formula & symmetry & case & functional & result \\
\hline
tetragonal Ba2TiSnO6 & P4/mmm & - & r2SCAN & volume 13.5 Å³/atom \\
MoSeTe & - & 2D slab & HSE06 & computed smallest direct gap 1.755 eV \\
rhombohedral GaB3N2As2 & R3m & - & PBEsol & density of states within about 0.2 eV of the Fermi level 0.043 states/eV per atom \\
NbWZrS6 & - & sheet, on the lattice of NbWReS6 & PBE & mean distance to the nearest neighbour 2.440 Å; height between the outermost atoms 3.292 Å; mean distance from the Zr site to its 6 nearest neighbours 2.517 Å \\